Task: estimate the DFT (r2SCAN) result for the Ni-Pt compound NiPt3 (Pmmn, orthorhombic).
Answer: density of states at the Fermi energy including spin-orbit interaction 1.22 per eV per atom and cohesive energy with SOC 5.01 eV/atom

Q: What does DFT (r2SCAN) give for Ba3Dy4O9 (R32)?
A: The average QTAIM charge of Ba is 1.53 e, the average QTAIM charge of Dy is 2.11 e and the average QTAIM charge of O is -1.45 e.

Task: estimate the hybrid DFT (HSE06) result for the calcium zinc tin oxide CaZnSnO4 (Imma, orthorhombic).
Answer: computed bandgap 3.4 eV

Q: What does DFT (r2SCAN) give for the Y-Ni-Al compound Y4NiAl (F-43m, cubic)?
A: The CIE L* is 79, the color coordinate a* is -2, the yellowness (b*) is -1 and the CIELAB chroma C* is 3.